Calculated properties

| Formula | Symmetry | System | Theory | Remark | Result |
|---|---|---|---|---|---|
| free-standing (001) slab of tetragonal (P42/nmc) Hf₀.₅Zr₀.₅O₂ with 6 cation layers | - | hkl for a 3.6 × 3.6 × 5.2 Å cell, Hf/Zr planes alternating, +2 O (peroxide) per face per 26 Å² | PBEsol on r2SCAN+rVV10 geometries | not checked against measurements | surface formation energy (mean of both faces, relative to the crystal and free O2 at 0 K) 1.68 J m-2; relative energy (references: bulk monoclinic P21/c and free O₂, 0 K) 553.3 meV per cation; parent-crystal ΔE vs. bulk monoclinic (P21/c) 106.7 meV per cation; energy to add oxygen from O₂ to the adsorbate-free film as peroxide, per added atom (negative if downhill) 0.224 eV; absolute value of the vacuum-level discontinuity across the film 0.00 eV |
| freestanding HfO₂ membrane with (111) faces and 5 cation layers, derived from the centrosymmetric Pbcn polymorph | - | Miller indices referred to a 4.9 × 5.7 × 5.2 Å cell, under +1.5% biaxial strain, clean surfaces | LDA on r2SCAN+rVV10 geometries | not checked against measurements | surface formation energy (mean of both faces, relative to the equally strained crystal) 1.56 J m-2; excess energy over the strain-free bulk monoclinic polymorph (P21/c) 699.6 meV per cation; E_bulk(parent crystal, same strain) − E_bulk(monoclinic P21/c, unstrained) 217.5 meV per cation; absolute value of the vacuum-level discontinuity across the film 0.00 eV |
| Cu | Fm3̄m, cubic | (9 9 1̄) face, vicinal to (110), no surface reconstruction | LDA on rescaled PBEsol geometries | not checked against measurements | surface formation energy 2.07 J m-2 |
| a free-standing (110) film of 8 cation layers cut from monoclinic (P21/c) ZrO2 | - | with 3 × (O replaced by 2 F) on each face per 39 Å² cell | one-shot HSE06 on r2SCAN+rVV10 orbitals and geometries | not checked against measurements | surface formation energy (mean of both faces, relative to the crystal and free HF and H2O at 0 K) -0.75 J m-2; formation energy relative to bulk monoclinic P21/c and gas-phase HF and H₂O at 0 K -224.5 meV per cation; ΔE per O → 2 F exchange vs. the bare slab (HF in, H₂O out, negative if favorable) -1.699 eV; shift in bulk-based ionization potential from the bare-slab value (averaged over both surfaces) 3.64 eV |
| ZrAl₃ | I4/mmm, tetragonal | (001) surface, outer planes as cut: Al2/Al/Zr/Al2 at depths of 0.0/2.2/2.3/4.3 Å, axes: 4.0 × 4.0 × 17.3 Å | RPBE//rev-vdW-DF2 | not checked against measurements | surface formation energy (at mid-range chemical potentials) 1.36 J m-2 |
| TiN | Fm3̄m, cubic | (153) surface, unreconstructed, vicinal to N-ended (111), second lowest-energy edge termination in PBEsol at midway chemical potentials, whose least coordinated atom is N with 2 neighbours, stoichiometric | r2SCAN+rVV10 on rescaled PBEsol geometries | not checked against measurements; a single point with large forces left, so relaxing it would change the energy; may include a rearrangement that the flat terrace's cell can't make | surface formation energy (chemical potentials midway between the pure elements' limits) 3.75 J m-2 |
| a free-standing (01-12) film of 3 cation layers cut from α (corundum, R-3c) Al2O3 | - | indexed on a 4.8 × 4.8 × 13.0 Å cell, bare | r2SCAN on r2SCAN+rVV10 geometries | not checked against measurements | surface formation energy (mean of both faces) 2.29 J m-2; energy relative to the bulk α (corundum, R-3c) phase 1160.1 meV per cation; absolute value of the vacuum-level discontinuity across the film 1.89 eV |
| PtSi | Pnma, orthorhombic | (201) surface, outer planes as cut: Pt/Si/Si/Pt at depths of 0.0/0.3/0.6/0.9 Å, axes: 5.7 × 3.6 × 6.0 Å | optB88-vdW//rev-vdW-DF2 | not checked against measurements | surface formation energy 1.53 J m-2 |